| compound | symmetry | case | method | remark | result | expt. |
|---|---|---|---|---|---|---|
| SeO2 | Cc | - | r2SCAN meta-GGA | signs depend on the cell's orientation | second harmonic generation (SHG) coefficient d11 9.42 pm/V; second harmonic generation (SHG) coefficient d31 3.14 pm/V; second harmonic generation (SHG) coefficient d33 -1.03 pm/V; second harmonic generation (SHG) coefficient d12 -0.84 pm/V; second harmonic generation (SHG) coefficient d13 0.83 pm/V; second harmonic generation (SHG) coefficient d32 -0.71 pm/V | - |
| X2-scandium monosilicate | #15 | n-type conduction | HSE06 + spin-orbit coupling | - | thermopower at 900 K for a doping level of 1e+18 cm⁻³ -768 uV/K; thermopower at 900 K for a doping level of 1e+19 cm⁻³ -570 uV/K; thermopower at 900 K for a doping level of 1e+20 cm⁻³ -371 uV/K; thermopower at 900 K for a doping level of 1e+21 cm⁻³ -174 uV/K | - |
| orthorhombic BaAg2TiS4 | #23 | n-type conduction | HSE06 + spin-orbit coupling | - | max. power factor/τ (T = 300 K) 5.6 ×10¹⁰ W/(m K² s); max. power factor/τ (T = 600 K) 18 ×10¹⁰ W/(m K² s); max. power factor/τ (T = 900 K) 28 ×10¹⁰ W/(m K² s) | - |
| tetragonal holmium oxide chloride | #129 | - | r2SCAN meta-GGA | - | ΔEf -3.47 eV atom⁻¹ | formation enthalpy -239.2 kcal/mol (298 K) |
| X1-holmium oxyorthosilicate | - | - | r2SCAN meta-GGA | - | NN Si–O separation 1.59 Å; NN Ho–O separation 2.21 Å | - |
| orthorhombic Eu3GaO6 | #36 | - | r2SCAN meta-GGA | - | phonon cutoff frequency 668 cm⁻¹; frequency of the highest longitudinal optical (LO) mode at the Γ point 668 cm⁻¹; average phonon frequency 301 cm⁻¹; θD (from mean phonon frequency) 578 K; max. phononic bandgap width 28 cm⁻¹; zero-point energy 56.0 meV per atom | - |
| Ta2RuPtSn2 | I-42d | - | r2SCAN meta-GGA | - | total (electronic + ionic) dielectric constant 27.6 | - |
| cubic AgIn5O8 | #216 | - | r2SCAN meta-GGA | - | average on-site force constant of Ag 72 N/m; average on-site force constant of In 247 N/m; average on-site force constant of O 170 N/m | - |
| cubic Sr2FeH6 | #225 | - | r2SCAN meta-GGA | - | average on-site force constant of Sr 95 N/m; average on-site force constant of Fe 405 N/m; average on-site force constant of H 77 N/m | - |
| tetragonal Ga2SbP | #122 | n-type conduction | HSE06 + spin-orbit coupling | - | max. power factor/τ (T = 300 K) 23 ×10¹⁰ W/(m K² s); max. power factor/τ (T = 600 K) 76 ×10¹⁰ W/(m K² s); max. power factor/τ (T = 900 K) 140 ×10¹⁰ W/(m K² s) | - |
| orthorhombic CsGdMnSe3 | #63 | at 600 K | r2SCAN+rVV10 | - | median mean free path of heat-carrying phonons 5.7 nm; median velocity of the phonons responsible for heat conduction 1.5 km s⁻¹; median relaxation time of heat-carrying phonons 4.2 ps | - |
| rhombohedral Mg3Ga2Se6 | #146 | - | r2SCAN+rVV10 and r2SCAN | - | electron Fröhlich parameter αe 0.717; conduction-band polaron binding energy 23 meV; polaron-renormalized electron effective mass 0.29 m_e; Fröhlich polaron coupling constant for holes 2.00; stabilisation energy of the hole polaron 67 meV; polaronic hole mass 2.7 m_e | - |
| TaNbMn2 | P4/mmm | - | PBEsol + spin-orbit coupling | - | electron-phonon coupling strength 0.14; percentage of the electron-phonon coupling constant λ from the three lowest branches 23 %; Tc 0.00 K; Tc (anisotropic) 0.00 K; electronic specific heat coefficient γ including electron-phonon enhancement 3.1 mJ/(K² mol of formula units); DOS at EF summed over both spin channels 0.29 per eV per atom | - |
| Mg(ClO2)2·6H2O | P42/nmc | - | r2SCAN+rVV10 | has imaginary modes | largest imaginary phonon frequency -67 cm⁻¹; phonon cutoff frequency 3626 cm⁻¹; frequency of the highest longitudinal optical (LO) mode at the Γ point 3616 cm⁻¹ | - |
| monoclinic BaVF7 | #11 | - | r2SCAN meta-GGA | - | phonon cutoff frequency 716 cm⁻¹; frequency of the highest longitudinal optical (LO) mode at the Γ point 716 cm⁻¹; average phonon frequency 296 cm⁻¹; θD (from mean phonon frequency) 568 K; max. phononic bandgap width 68 cm⁻¹; zero-point energy 55.1 meV per atom | - |
| BaCa2Bi2 | P-3m1 | - | r2SCAN+rVV10 | - | mean vibrational wavenumber of the Ba sublattice 72 cm⁻¹; mean vibrational wavenumber of the Ca sublattice 158 cm⁻¹; mean vibrational wavenumber of the Bi sublattice 67 cm⁻¹ | - |